Calculated properties

formula; space group; case; method; remark; result
PtSeTe; P3m1; -; PBE+D3(BJ); doubtful; mean density of states in a window of roughly ±0.4 eV centred on EF 0.331 states/eV per atom
face-centered cubic Pt; -; H_i×, cell size N_atoms = 27; RPBE; -; mean density of states in a window of roughly ±0.4 eV centred on EF 1.391 states/eV per atom
Ti6BSn2; P-62m; -; DFT-LDA; -; mean density of states in a window of roughly ±0.4 eV centred on EF 0.836 states/eV per atom
cubic Laves phase Ir2Y; -; -; DFT-LDA; -; mean density of states in a window of roughly ±0.4 eV centred on EF 0.765 states/eV per atom
Ti-Nb-Co compound TiNbCo4; F-43m; V_Co×, cell size N_atoms = 24; GGA-PBEsol; -; mean density of states in a window of roughly ±0.4 eV centred on EF 1.469 states/eV per atom
AuAg3; P-6m2; Pt substituting for Au, 11.1% Pt; GGA-PBEsol; -; mean density of states in a window of roughly ±0.4 eV centred on EF 0.306 states/eV per atom
Hf4Co7Ge6; Im-3m; neutral Co vacancy (4-fold site), 34-atom cell; GGA-PBE; -; mean density of states in a window of roughly ±0.4 eV centred on EF 0.531 states/eV per atom
In4NAs2Sb; Pmm2; C_As (site 1 of 2), C doping level: 25%; DFT-LDA; -; mean density of states in a window of roughly ±0.4 eV centred on EF 0.217 states/eV per atom
TaGeSi; Cm; -; r²SCAN; -; mean density of states in a window of roughly ±0.4 eV centred on EF 0.266 states/eV per atom
Mn-Co-Ga compound MnCoGa2; I4/mmm; -; GGA-PBEsol; -; "mean density of states in a window of roughly ±0.4 eV centred on EF 0.678 states/eV per atom; max. atomic spin moment ms 2.541 μ_B"
Hf3ZrN4; Pm-3m; S substituting for N (next to 4 Hf and 2 Zr), 1 in 16; GGA-PBEsol; -; mean density of states in a window of roughly ±0.4 eV centred on EF 0.303 states/eV per atom
Ge2PbC3; P3m1; V_C× (site 2 of 3), cell size N_atoms = 24; vdW-DF-cx; -; mean density of states in a window of roughly ±0.4 eV centred on EF 0.212 states/eV per atom
TaMoS4 (tantalum molybdenum sulfide); P-3m1; -; PBE+D3(BJ); doubtful; mean density of states in a window of roughly ±0.4 eV centred on EF 0.319 states/eV per atom
pyrite-type OsS2; -; Cl_S, substituted fraction x = 1/32; r²SCAN; doubtful: the average over energy may be far from the value at the Fermi level itself, and can even change the other way; mean density of states in a window of roughly ±0.4 eV centred on EF 0.052 states/eV per atom
Ni2TlS2 (nickel thallium sulfide); I4/mmm; Fe_Ni, substituted fraction x = 1/10; GGA-PBEsol; -; "mean density of states in a window of roughly ±0.4 eV centred on EF 0.883 states/eV per atom; spin polarization around the Fermi energy 3.03 %; total spin moment per cell 1.846 μ_B; max. atomic spin moment ms 1.919 μ_B"
AuAg9In2; P4/mmm; Al substituting for In, 1 in 4; r²SCAN; doubtful; mean density of states in a window of roughly ±0.4 eV centred on EF 0.284 states/eV per atom
TaSiC2; P63mc; neutral Ta-on-Si antisite, 32-atom cell; GGA-PBE; -; mean density of states in a window of roughly ±0.4 eV centred on EF 0.371 states/eV per atom
La-Co-Ni compound LaCo3Ni2; Cmmm; -; r²SCAN; -; "mean density of states in a window of roughly ±0.4 eV centred on EF 0.918 states/eV per atom; spin polarization around the Fermi energy -68.43 %; max. atomic spin moment ms 1.678 μ_B"
AlSb (aluminum antimonide); -; sheet; WC; -; mean density of states in a window of roughly ±0.4 eV centred on EF 0.508 states/eV per atom
LaSbRu2O6; R3; N substituting for O (next to 2 Ru), 16.7% N; GGA-PBE; doubtful: the average over energy may be far from the value at the Fermi level itself, and can even change the other way; mean density of states in a window of roughly ±0.4 eV centred on EF 0.389 states/eV per atom
pyrite CuS2; -; -; optB88-vdW; -; mean density of states in a window of roughly ±0.4 eV centred on EF 0.542 states/eV per atom
Ti2VMoSi8; C222; -; r²SCAN+rVV10; -; "mean density of states in a window of roughly ±0.4 eV centred on EF 0.336 states/eV per atom; mixing energy relative to TiMoSi4 and TiVSi4 in the F222 structure 0.067 meV atom⁻¹"
CSi7; P1; Si_C×, (001) biaxial strain ε = -0.75% (indexed on the ordered crystal's axes), 32 atoms per cell; GFN1-xTB (tight binding); -; mean density of states in a window of roughly ±0.4 eV centred on EF 0.108 states/eV per atom
Zr2HfCN2; P3m1; S_N (next to 3 Hf and 3 Zr), S doping level: 25%; DFT-LDA; -; mean density of states in a window of roughly ±0.4 eV centred on EF 0.351 states/eV per atom
Ni-Pt-Mn compound NiPtMn2; I4/mmm; -; r²SCAN; not the ground state; "mean density of states in a window of roughly ±0.4 eV centred on EF 0.313 states/eV per atom; spin polarization around the Fermi energy -7.31 %; max. atomic spin moment ms 3.953 μ_B"
CoZn2Cd2MgO6; Cm; -; GGA-PBE; -; "mean density of states in a window of roughly ±0.4 eV centred on EF 0.195 states/eV per atom; spin polarization around the Fermi energy -79.67 %; max. atomic spin moment ms 2.461 μ_B; mixing energy relative to MgCd2Zn3O6 and MgCd2Co3O6 in the Cm structure 1.373 meV atom⁻¹"
Co3S4; I41/amd; Zn substituting for Co (4-fold site), 1 in 12; GGA-PBE; -; "mean density of states in a window of roughly ±0.4 eV centred on EF 0.615 states/eV per atom; spin polarization around the Fermi energy -6.08 %; total spin moment per cell 1.247 μ_B; max. atomic spin moment ms 0.650 μ_B"
TaWTe4 (tantalum tungsten telluride); P-6m2; with -3% equibiaxial strain applied parallel to (0001); DFT-LDA; doubtful; mean density of states in a window of roughly ±0.4 eV centred on EF 0.476 states/eV per atom
Fe6ZrSi5Ge; P-6m2; -; TPSS; not the ground state; "mean density of states in a window of roughly ±0.4 eV centred on EF 0.823 states/eV per atom; spin polarization around the Fermi energy -41.93 %; max. atomic spin moment ms 1.336 μ_B"
Sc-Hf-Cu-Ag compound Sc2Hf2Cu3Ag; I4mm; -; rev-vdW-DF2; -; "mean density of states in a window of roughly ±0.4 eV centred on EF 1.018 states/eV per atom; mixing energy relative to ScHfCu2 and ScHfAg2 in the P4/mmm structure 12.36 meV atom⁻¹"
TiMoN2 (titanium molybdenum nitride); P-3m1; -; DFT-LDA; -; mean density of states in a window of roughly ±0.4 eV centred on EF 0.333 states/eV per atom
HfTaAlC (hafnium tantalum aluminum carbide); P-3m1; V_C× (next to 6 Ta), cell size N_atoms = 32; GGA-PBE; -; mean density of states in a window of roughly ±0.4 eV centred on EF 0.452 states/eV per atom